## ordered ZnS0.125Se0.125Te0.75 (Pmm2), neutral zinc vacancy (V_Zn) (next to 1 S, 1 Se and 2 Te), pure-element reservoirs, 32-atom supercell
r2SCAN+D3(BJ) results
remark: doubtful
defect formation enthalpy ΔHf: 2.46 eV

## V2AuS4 (Imm2), (1 0 0)-oriented surface, 6.3 Å slab
DFT-r2SCAN results
vacuum work function: 4.95 eV

## CoNiCu4 (P3m1), (11-20)-oriented surface, 3.7 Å slab
DFT-HSE06 results
remark: doubtful: the result may have an error that comes from the set-up or the analysis
maximum site-projected spin moment: 2.154 Bohr magnetons

## Sr2SnO4 (P42/ncm), Pt substituting for Sn, 1 in 4
DFT-HSE06 results
length of lattice vector a: 5.726 angstrom
c-axis lattice parameter: 12.45 angstrom
average distance from the dopant site to its 6 nearest neighbors: 2.015 angstrom
per-atom volume change ΔV/V0: -1.673 %

## La3Rh9B2Sb (P-3m1), substitutional chlorine on the boron site (Cl_B), 1 out of 4
AM05 results
remark: doubtful: it includes the strain energy of another functional's geometry
substitutional energy: 2.41 eV

## Sc2AgAl2 (P4/mbm), neutral native aluminum interstitial (Al_i), pure-element reservoirs, 30-atom supercell
DFT-r2SCAN results
defect formation enthalpy ΔHf: -0.30 eV

## W2TiMoTe8 (P1), neutral W vacancy, 24-atom cell
rVV10 results
electronic DOS in a window of about ±0.4 eV centered on the Fermi energy: 0.745 states/eV per atom

## Hf2NbVN4 (Cm), (010) surface, 6.2 Å film
optPBE-vdW results
remark: doubtful: it includes the strain energy of another functional's geometry
E_surf: 2.67 J m⁻²

## NbMo3Se8 (P-6m2), substitutional arsenic on the selenium site (As_Se) (site 2 of 4), 1 out of 24
r2SCAN+D3(BJ) results
electronic DOS in a window of about ±0.4 eV centered on the Fermi energy: 0.333 states/eV per atom

## ordered CaZn2Ga1.5Al0.5 (C222), substitutional germanium on the gallium site (Ge_Ga) (5-fold site), 1 out of 9
DFT-r2SCAN results
length of lattice vector a: 5.839 angstrom
cell parameter along the b axis: 5.857 angstrom
c-axis lattice parameter: 10.96 angstrom
average distance from the dopant site to its 5 nearest neighbors: 2.538 angstrom
per-atom volume change ΔV/V0: -0.112 %

## Ga3Al2N3As2 (R3m)
PET-OMat-S (machine-learned potential) results
arithmetic mean of the Voigt and Reuss shear moduli: 50.01 GPa
isotropic Young's modulus in the Voigt–Reuss–Hill (VRH) scheme: 128.3 GPa
elastic stiffness coefficient c11: 154.3 GPa
elastic stiffness coefficient c12: 61.67 GPa
elastic stiffness coefficient c13: 59.32 GPa
elastic stiffness coefficient c33: 226.8 GPa

## Ti8Mn2Co5Rh (I4/mmm)
DFT-PBEsol results
formation energy per atom: -0.46 eV atom⁻¹

## HfPd6Al (P4/mmm), neutral palladium vacancy (V_Pd) (next to 2 Al, 2 Hf and 8 Pd), 32-atom host supercell
r2SCAN+SOC results
electronic DOS in a window of about ±0.4 eV centered on the Fermi energy: 0.345 states/eV per atom

## BaLaBi (I4/mmm), (1 0 0)-oriented surface, 7.4 Å slab
DFT-PBEsol results
E_surf: 0.66 J m⁻²

## SrHfO3 (Pnma), substitutional calcium on the hafnium site (Ca_Hf), 1 out of 8
DFT-r2SCAN results
remark: doubtful
substitutional energy: 8.28 eV

## Pt5Ge2 (C2/c), (1 0 0)-oriented surface, 10.7 Å slab
DFT-PBEsol results
vacuum work function: 4.99 eV